Simulation summary

4H-carborundum (space group P6<sub>3</sub>mc, No. 186), magnesium atom occupying a silicon lattice site complexed with a magnesium atom occupying a silicon lattice site (Mg<sub>Si</sub>–Mg<sub>Si</sub>), 4H, charge state +1, S = 5/2, hexagonal and quasi-cubic Si sites, approximately Cs symmetry by PBEsol on HSE06 geometries (remark: such values missed their lab check; not a gapped ground state in this method; not corrected for spin contamination; values under 150 MHz may be the supercell's; D's sign means little) → axial ZFS D<sub>SS</sub> from the spin-spin interaction alone -202 MHz, magnitude of the spin-spin contribution to the fine-structure parameter E 62 MHz